G0W0@ωB97X-D3(BJ)//ωB97X-D3(BJ) gives gaseous MeCH=NH (name: ethanimine) a binding energy of occupied level 7 counted down from the HOMO, degenerate levels counted once of 19.3 eV.
r²SCAN with semicore states gives an O atom (bonded to 2 Ga and 2 Zn at 1.87 to 2.21 Å) in gallium zinc oxide (amorphous, 1 Ga per 1 Zn) (defect-free, quenched sample 8) (remark: such values missed their lab check; a learned potential made the glass; the sign means little, as η is near 1) a ¹⁷O quadrupolar coupling constant C_Q of -2.10 MHz.
ωB97M-V//ωB97X-D3(BJ) predicts that the gas-phase dissociation ScCl2(SMe)⁺ → ScCl2 + SMe⁺ (rearranged) (remark: not checked against measurements; unsure, as CCSD(T) disagrees) has a dissociation energy at 0 K of 2.55 eV.
HSE06 ΔSCF on r²SCAN+rVV10 geometries predicts that a surface Ga atom (bonded to 3 As, and to C of the adsorbate; 0.1 Å below the adsorbate-free surface's top heavy atom) beside the adsorbed product of the step AlMe3 → AlMe2* + Me* on clean GaAs(110) (coverage 0.74 per nm²) (remark: its lab check passed, but had no case like this; its calibration, in a metal, may not carry over; the product may have lower forms) has a Ga 2p3/2 binding energy (referenced to the vacuum level of the adsorbate-free surface, calibrated to one measured line) of 1121.49 eV.
RPBE//rev-vdW-DF2 gives the surface reaction HCOOH_ads → HCOO_ads + H_ads on Mo(110) with 1.8 × 10¹⁴ cm⁻² of preadsorbed CH2CHCHCH2 (1.12 nm² cell) (remark: the layer has a lower arrangement that the search missed; any barrier to entering the layer is left out) an energy of the activated complex relative to the reactant in the gas phase of 0.01 eV.
rev-vdW-DF2 gives adsorbed CH3C(CH2)NH2 → adsorbed CH2C(CH2)NH2 + adsorbed H on η2-CuAl(001) with Al/Cu termination, lattice axes labelled so that b < c < a a transition-state C–H bond length for the bond being broken of 1.55 Å, a ν‡ (magnitude of the imaginary frequency, fixed slab) of 982 cm-1, a net atomic Bader charges summed over the adsorbate in the transition state of -0.83 e and a ZPE correction to Ea,fwd of -0.16 eV.
r²SCAN+rVV10 predicts that one H2 molecule in amorphous-phase SnO2 (at one cell's bottleneck, in a ring of 4 Sn and 4 O atoms, centred 1.82 Å from the nearest atom of the undisturbed glass, closest contact H to O 1.87 Å, at the transition state) (remark: a learned potential made the glass; bonds of the glass change; for the intact gas, which may also react with the glass) has a total Bader charge of the molecule of -0.02 e, an internuclear distance of the molecule's bond of 0.746 Å, a max. atomic displ. (host atoms) of 0.87 Å, a ΔE_strain of the amorphous host of 0.57 eV and a residual E_strain (gas removed) of 0.14 eV.
transition-state theory on RPBE//r²SCAN+rVV10 gives the etch step (*Si)2(*SiF)SiF + Cl2(g) → (*Si)2SiClF + *SiClF (Cl2 breaking the Si-Si dimer bond) on Si(100)-(2×1), with one F on each dimer atom (1.18 nm² cell) (remark: r2SCAN+rVV10 missed its lab check on barriers; a lower path may exist; for an etchant aimed at that atom, though a free one may go elsewhere) a log10 of the reaction rate per free site in s⁻¹ from the gas phase at 1 Torr and 25 °C of -10.2, a log10 of the reaction rate per free site in s⁻¹ from the gas phase at 1 Torr and 250 °C of -4.7 and a log10 of the reaction rate per free site in s⁻¹ from the gas phase at 1 Torr and 600 °C of -1.7.
r²SCAN molecular dynamics gives the recoil ejection of S from the surface of reconstructed bare monoclinic HfO2(001) with O then replaced by S at 2.8 per nm² (kick along the outward normal to the S atom, which has 2 S-Hf bonds to the surface and is outermost, 1.06 nm² cell at 0 K, one trajectory after a recoil of 8.662 eV) a height gained by the sulfur atom after 7.59 fs of 0.54 Å, a height gained by the sulfur atom after 15.97 fs of 1.07 Å, a height gained by the sulfur atom after 24.22 fs of 1.51 Å, a height gained by the sulfur atom after 36.74 fs of 2.04 Å, a height gained by the sulfur atom after 53.17 fs of 2.57 Å and a height gained by the sulfur atom after 71.17 fs of 3.04 Å.
HSE06 hybrid DFT gives Sc on Hf's site next to interstitial H in HfZrO4 (Pc) (polar orthorhombic phase, Hf and Zr in alternate (001) planes, charge +1, spin 1/2, about C1 symmetry, nucleus: Zr with 7 O at 2.02 to 2.28 Å, 2.28 Å from the atom with the most spin) an e²qQ/h (⁹¹Zr) of -35.7 MHz, an asymmetry of the EFG tensor of 0.30, an atomic spin population (Voronoi partitioning) of -0.009 electrons, an atomic s spin population ρs (PAW sphere) of -0.002 electrons and a Nd↑ − Nd↓ in the atom's PAW sphere of -0.007 electrons.
harmonic transition-state theory on RPBE//rev-vdW-DF2 predicts that bond scission SiHCl3* → SiHCl2* + Cl* on Ru/Si-terminated CsCl-structure RuSi(110) bearing 2.1 coadsorbed trimethylenemethane per nm² (0.97 nm² cell, tmm: trimethylenemethane) (remark: it may split as it lands; the reactant is unbound in this method, so this means little) has a log10 of the forward rate coefficient in s⁻¹ at 200 °C of 0.3, a log10 of the forward rate coefficient in s⁻¹ at 300 °C of 2.3 and a log10 of the forward rate coefficient in s⁻¹ at 400 °C of 3.8.
r2SCAN meta-GGA gives a Zn atom (bonded to 4 O; 3.86 Å from the defect) at an O vacancy (charge +2; the missing O was bonded to 4 Zn; nearest metals Zn at 2.3 Å, Zn at 2.4 Å, Zn at 2.6 Å, Zn at 3.3 Å and Zn at 3.4 Å) in amorphous Ga-Zn oxide (Ga:Zn = 1:5) (remark: not checked against measurements; a learned potential made the glass; without the cell's charged background, about 0.2 eV higher per unit of positive charge; with the core hole its sign may differ) an initial-state Zn 1s binding energy relative to the average for zinc in the defect-free film of -0.59 eV and an initial-state ΔBE(Zn 1s) vs. the same atom without the defect of 0.02 eV.
DD-PBE0 on HSE06 geometries predicts that Cr replacing Mg in magnesium monoxide (charge +1, spin 3/2, about Oh symmetry, nucleus: Cr with 6 O at 2.02 Å, part of the defect and with the most spin) has an atomic spin population (Voronoi partitioning) of 2.861 electrons.
TASK on r²SCAN geometries predicts that Si-doped InN (P63mc, 6.25% of In sites substituted, 2.0×10²¹ cm⁻³) (periodic array of neutral dopants, at the undoped r2SCAN lattice, no spin-orbit coupling) (remark: the same calculation in HSE06 missed its lab check) has an increase in the optical gap ΔEg,opt (undoped host, rigid bands, equal electron density) of 2.334 eV, a rigid-band conductivity effective mass of the pure host at the same free-electron density of 0.525 m_0 and an unscreened plasma energy of the undoped host in the rigid-band approximation at the same electron concentration of 2.30 eV.
TASK gives H interstitial adjacent to the As-terminated GaAs(001)/Al2O3 interface (7.3 Å into the GaAs from interface 2, the lower As-terminated (001) face of GaAs against Al2O3, bonded to 1 As + 1 Ga at charge +1, bonded to 1 Ga at charge -1) (remark: one site in one model; a metastable level in HSE06; the same calculation in HSE06 missed its lab check) a Fermi level position above the GaAs VBM where the stable charge state changes between +1 and 0 of 1.06 eV.
r2SCAN meta-GGA gives a pair made of F replacing O and Mg replacing Sc in C-type scandium sesquioxide (in its lowest form at each charge) (remark: the pair may not be bound; one charge would lose its carrier to a band; not checked against measurements) a transition level (0/-2) above Ev of 4.74 eV, a pressure coefficient of ε(0/-2) − EV of 17 meV/GPa and a d[EC − ε(0/-2)]/dP of -9 meV/GPa.
ωB97X-D3(BJ) gives gaseous RuH(CH3O)(cod)(CO)2 (cod: 1,5-cyclooctadiene) a molecular dipole moment of 4.54 D.
LAK on r²SCAN geometries gives an O atom (bonded to 2 In and 1 Ga; 3.08 Å from the defect) at interstitial H (charge +1; as a hydroxyl; nearest metals Ga at 2.4 Å, In at 2.5 Å, In at 2.8 Å, In at 2.9 Å and In at 3.0 Å) in amorphous indium gallium zinc oxide with an atomic ratio of In:Ga:Zn = 3:2:1 (remark: such values missed their lab check; a learned potential made the glass) a ¹⁷O quadrupolar coupling constant C_Q of 4.90 MHz.
LAK on r²SCAN geometries gives an O atom (bonded to 2 In and 2 Zn; 3.29 Å from the defect) at an O vacancy (charge 0; the missing O was bonded to 4 Zn; nearest metals Zn at 1.6 Å, Zn at 1.7 Å, Zn at 1.8 Å, Zn at 2.0 Å and Zn at 3.4 Å) in indium zinc oxide (amorphous, 1 In per 5 Zn) (remark: such values missed their lab check; a learned potential made the glass) a ¹⁷O quadrupolar coupling constant C_Q of 2.72 MHz.
LC-ωPBE-D3(BJ)/SMD//B3LYP-D4 gives the aqueous cleavage of the Ge-N bond of GeF3-NH2 (a cluster model of the oxidised surface of a nitride of Ge) by HF with H3O⁺ (3 further explicit waters, etchant at 1 mol/L, its parts already together, associative path) (remark: this method missed its lab check; the change with temperature is unreliable) a base-10 logarithm of the per-bond Eyring rate in s⁻¹ at 80 °C and a pre-associated etchant concentration of 1 mol L⁻¹ of -2.2.
r²SCAN+rVV10 predicts that an isolated slab with 6 metal-atom layers built from bulk non-polar Pbcn ZrO2 in the (010) orientation (indexed on a 5.0 × 5.6 × 5.2 Å cell, with 1 H2O taken up on each face per 26 Å² cell) (remark: this method missed its lab check; the Pbcn crystal isn't quite a minimum; it may have no barrier to the lower form; only metastable) has an E_surf (mean of both faces, relative to the crystal and free H2O at 0 K) of 0.7 J/m².
HSE06 on r²SCAN+rVV10 geometries predicts that AlN in the NaCl (B1) structure containing 8.33% beryllium and 8.33% titanium on the metal sites (stress-free, one quasi-random Al40Be4Ti4N48 cell) (remark: not checked against measurements) has a valence band offset relative to the wurtzite phase (anion-aligned) of 0.64 eV and a ΔCBM vs. wurtzite, anion alignment of -0.11 eV.
DFT (PBEsol) predicts that a monolayer of SnSe isostructural with SnS (at +2% biaxial strain, in a form that is relaxed from a start with the two planes slid opposite ways, and the metals close together between the chalcogens, on the polar form's lattice) (remark: not checked against measurements) has a ΔE vs. the polar structure of 310.20 meV per 4-atom cell.
HISS gives a pair made of Sn replacing In and the In vacancy in cubic diindium trioxide (on the In site with 6 O neighbours at a mean 2.18 Å and the In site with 6 O neighbours at a mean 2.19 Å, net spin 1 μB at charge -1 and 0 μB at charge -2, in a metastable form at charge -2) (remark: one charge is never the lowest (negative U)) a generalized coordinate change ΔQ, charge states -1/-2 of 2.75 amu^½ Å and a maximum atomic displacement between charge states -1 and -2 of 0.13 Å.
DFT (PBEsol) gives GB diffusion of O in the Σ5 (210)[001] symmetric tilt GB of fcc Au (remark: the same calculation in r2SCAN missed its lab check) a sum of migration energy along [001] and any defect formation energy of 0.25 eV, a sum of migration energy along [1-20] and any defect formation energy of 0.32 eV, an activation energy in the easiest direction minus the bulk value of -0.37 eV and an Ea,gb(min) − Ea,bulk + ΔE_seg of -1.06 eV.
ωB97M-V/SMD//B3LYP-D4 predicts that the wet-etch step in which H3PO4 in water breaks the Si-N bond of the SiCN cluster model Si(OH)3-N(CH3)SiH3 (3 further explicit waters, etchant at 1 mol/L, associative path) (remark: this method missed its lab check; ωB97M-V's Si-N barriers are far below those from measured etch rates) has a gas-phase electronic contribution to the activation free energy at 25 °C of -119.5 kJ mol⁻¹, a continuum solvation contribution to the Gibbs energy of activation at 25 °C of 71.0 kJ mol⁻¹, a zero-point energy contribution to the Gibbs free energy of activation at 25 °C of 17.6 kJ mol⁻¹, a thermal enthalpy component of the free energy barrier at 25 °C of -5.8 kJ mol⁻¹ and an activation entropy term −TΔS‡ at 25 °C of 68.3 kJ mol⁻¹.
r²SCAN+rVV10 predicts that parallel bilayer GaSe-type InTe, AbbA BccB to AbbA CaaC sliding pathway (sites lettered from the bottom, anions in capitals) has a lattice constant a (taken from the isolated layer and kept fixed) of 4.297 Å.
HSE06 hybrid DFT predicts that C on Si's site next to S on O's site in alpha-quartz SiO2 (P3221) (charge +1, spin 1/2, about C1 symmetry, nucleus: O with 2 Si at 1.61 Å, 2.88 Å from the atom with the most spin) has a p-orbital spin population in the atom's PAW sphere of 0.024 electrons.
RPBE predicts that Cl diffusion along the coincidence interface of Cu(111) with bcc Ta(110) (matched at 14:10 surface cells, rotated by 10.2°, Ta strained by 3.1% and -2.7%) (remark: the same calculation in r2SCAN missed its lab check; an idealized interface) has a sum of migration energy along [-101] and any defect formation energy of 1.93 eV, a sum of migration energy along [1-21] and any defect formation energy of 1.93 eV, an activation energy in the easiest direction minus the bulk value of 0.68 eV and an Ea,gb(min) − Ea,bulk + ΔE_seg of -0.52 eV.
RPBE//rev-vdW-DF2 predicts that the reaction cyclo[CH2CH2CH2CHCH2CH2CHCH]* → cod* + H* on Al/Cu-terminated θ-CuAl2(101) (cod: 1,5-cyclooctadiene) (remark: not checked against measurements) has a reaction energy E_rxn, non-interacting separate adsorbates of 0.56 eV.
rev-vdW-DF2 gives CF3CO* → CF2CO* + F* on Rh(100) (remark: this method missed its lab check) a forward barrier Ea,fwd, referenced to the adsorbed reactant of 1.12 eV.
RPBE on rescaled r²SCAN geometries predicts that a free-standing 0.86 nm diameter [110] nanowire of Nb3Al (Pm-3n) (24 atoms per repeat, as Al6Nb18, 300 K, current along the wire) (remark: not checked against measurements; functionals differ widely on its moments) has a Sharvin conductance at a Fermi-level offset of -0.2 eV of 1.39 G₀, a Sharvin conductance at a Fermi-level offset of -0.1 eV of 1.20 G₀, a Sharvin conductance at a Fermi-level offset of +0.1 eV of 0.981 G₀ and a Sharvin conductance at a Fermi-level offset of +0.2 eV of 0.716 G₀.